When chalcopyrite AGS in I-42d is calculated with Boltzmann equation in r2SCAN, the wave-like tunneling fraction of the lattice thermal conductivity at 300 K calculated with r2SCAN is 11.75 %, the ratio of κ_L in the most conductive direction to that in the least conductive at 300 K (Boltzmann transport, r²SCAN) is 1.14, the r2SCAN BTE phonon thermal conductivity κ_ph in the direction of poorest heat conduction at 300 K is 0.94 W/m·K, the average frequency-normalised phonon broadening at 300 K at the r2SCAN level is 3.6 % and the directionally averaged lattice thermal conductivity κ_L at 300 K from the r2SCAN phonon BTE is 1.03 W/m·K. In the lab, AgGaS2 (I-42d) shows a thermal conductivity of 0.015 W/(cm K) (chalcopyrite).